Simulation summary

According to DFT (r2SCAN), the neutral point defect V_O in orthorhombic SrRuO₃ has a change in total supercell magnetisation on introducing a vacancy of 0.00 Bohr magnetons. At the r2SCAN+rVV10 level, the neutral point defect V_In in BiInO₂ (bismuth indium oxide) [R3̄m, no. 166] shows a change in total supercell magnetisation on introducing a vacancy of 0.00 Bohr magnetons. According to r2SCAN+U, the neutral point defect V_O in CrSnSbO₆ [P4₂nm, no. 102] has a change in total supercell magnetisation on introducing a vacancy of 0.00 Bohr magnetons. According to DFT (r2SCAN), the neutral point defect V_Cu in Cu₃GaSe₄ (copper gallium selenide) [I4̄2m, no. 121] has a change in total supercell magnetisation on introducing a vacancy of 0.00 Bohr magnetons. At the DFT (r2SCAN) level, the neutral point defect V_O in Ca₃Fe₂Re₂O₁₂ (calcium iron rhenium oxide) [P1, no. 1] shows a change in total supercell magnetisation on introducing a vacancy of -2 Bohr magnetons. At the DFT (r2SCAN) level, the neutral point defect V_Ag in AgMgGaTe₃ (silver magnesium gallium telluride) [Cm, no. 8] shows a change in total supercell magnetisation on introducing a vacancy of 0.00 Bohr magnetons. At the r2SCAN+rVV10 level, a neutral Zr vacancy in ZrSbSe [C2/m] shows a change in total supercell magnetisation on introducing a vacancy of 0.00 Bohr magnetons. At the hybrid DFT (HSE06) level, the neutral point defect V_O in SrGeTeO₆ [P312, no. 149] shows a change in total supercell magnetisation on introducing a vacancy of 0.00 Bohr magnetons. According to DFT (r2SCAN), the neutral point defect V_Ca in Ca₂Pt₄GaGe₃ (calcium platinum gallium germanide) [P4̄m2, no. 115] has a change in total supercell magnetisation on introducing a vacancy of 0.00 Bohr magnetons. According to DFT (r2SCAN), a neutral V vacancy in tetragonal LaVO4 [I41/amd] has a change in total supercell magnetisation on introducing a vacancy of 1 Bohr magnetons. At the DFT (r2SCAN) level, the neutral point defect V_Sr in intermetallic Sr₂Pt₄In₃ [Cmce, no. 64] shows a change in total supercell magnetisation on introducing a vacancy of 0.00 Bohr magnetons. At the r2SCAN+rVV10 level, a neutral Bi vacancy in CaScBi [I4/mmm] shows a change in total supercell magnetisation on introducing a vacancy of 1.27 Bohr magnetons. At the DFT (r2SCAN) level, a neutral O vacancy in K2ZrGe2O7 [C2/c] shows a change in total supercell magnetisation on introducing a vacancy of 0.00 Bohr magnetons. At the DFT (r2SCAN) level, a neutral O vacancy in Ca4Ru6O19 [I23] shows a change in total supercell magnetisation on introducing a vacancy of 1.19 Bohr magnetons. According to DFT (r2SCAN), the neutral point defect Va_N in β-V₂N [P3̄1m, no. 162] has a change in total supercell magnetisation on introducing a vacancy of 0.00 Bohr magnetons. At the r2SCAN+rVV10 level, the neutral point defect V_Ag in AgZnGaSe₃ (silver zinc gallium selenide) [I4̄2d, no. 122] shows a change in total supercell magnetisation on introducing a vacancy of 0.00 Bohr magnetons. At the r2SCAN+U level, the neutral point defect V_O in ZnNiSi₂O₆ [C2/c, no. 15] shows a change in total supercell magnetisation on introducing a vacancy of 0.00 Bohr magnetons. At the DFT (r2SCAN) level, the neutral point defect V_N in Zr₃N₂ (zirconium nitride) [R3̄m, no. 166] shows a change in total supercell magnetisation on introducing a vacancy of 0.00 Bohr magnetons. At the r2SCAN+rVV10 level, the neutral point defect V_Ga in GaZr₄Se₈ (gallium zirconium selenide) [R3̄m, no. 166] shows a change in total supercell magnetisation on introducing a vacancy of 0.00 Bohr magnetons. According to DFT (r2SCAN), a neutral O vacancy in Sr2SnO4 [Cmce] has a change in total supercell magnetisation on introducing a vacancy of 0.00 Bohr magnetons. At the DFT (r2SCAN) level, the neutral point defect V_O in lithium niobate-type MgTiO₃ shows a change in total supercell magnetisation on introducing a vacancy of 0.00 Bohr magnetons. At the DFT (r2SCAN) level, the neutral point defect V_Si in alpha-Ti₃SiC₂ shows a change in total supercell magnetisation on introducing a vacancy of 0.00 Bohr magnetons. At the r2SCAN+rVV10 level, a neutral Cu vacancy in stannite Cu2HgGeTe4 [I-42m] shows a change in total supercell magnetisation on introducing a vacancy of 0.00 Bohr magnetons. According to DFT (r2SCAN), the neutral point defect V_O in ScMoO₄ (scandium molybdenum oxide) [Pbcn, no. 60] has a change in total supercell magnetisation on introducing a vacancy of 0.00 Bohr magnetons.